CsGaS<sub>2</sub>-mC16, -0.5% strain applied along the [010] axis by DFT-PBE → calculated electronic band gap 3.01 eV
HfTiN in Cmmm, -1.5% biaxial strain in the (001) plane by vdW-DF-C09 → density of electronic states g(E) within roughly 0.2 eV on either side of the Fermi level 0.452 states/eV per atom
MgZnF4 in I41/amd by DFT-PBE → volume per atom 10.6 Å³/atom
Sr<sub>3</sub>CaSe<sub>4</sub> in #65, -1.6% equibiaxial strain in (001) by PET-OMAD-S+D3(BJ) (machine-learned potential) → strain energy 4.432 meV/atom, average of the two in-plane principal stresses (tension taken as positive) -1.657 GPa